Calculated properties

| formula | symmetry | case | theory | remark | net μ_spin per cell [μB] | highest spin moment of any atom [μB] |
|---|---|---|---|---|---|---|
| rhombohedral Mg3CdZn2S6 | R3m, no. 160 | P replacing S (site 5 of 6), 1 in 18 | r²SCAN+D3(BJ) | doubtful: the moment doesn't fit the electron count, so bands are partly filled on this k-mesh | 0.750 | 0.243 |
| monoclinic Mg2C3 | P2_1/c, no. 14 | Cl replacing C (2-fold site), 1 in 18 | SCAN | - | 1 | 0.172 |
| post-perovskite MgGeO3 | Cmcm | In substituting for Ge, 8.33% In | r²SCAN | - | 1 | 0.096 |
| β-LiFePO4 | - | Cu replacing Fe, 1 in 4 | PBEsol | - | 13 | 3.586 |
| chalcopyrite AgInTe2 | - | Sb replacing Te, 1 in 16 | r²SCAN+rVV10 | doubtful: the moment doesn't fit the electron count, so bands are partly filled on this k-mesh | 0.750 | 0.182 |
| Ba2LaRuO6 | R-3 | Y substituting for La, 1 in 4 | r²SCAN | not the ground state | 12 | 1.822 |
| MgAl2O4 | Cmcm | Ta substituting for Al, 1 in 12 | PBEsol | - | 2 | 0.809 |
| Rb2CoI4 | P21/m | neutral I interstitial, 28-atom cell | EV93 | - | 11 | 2.367 |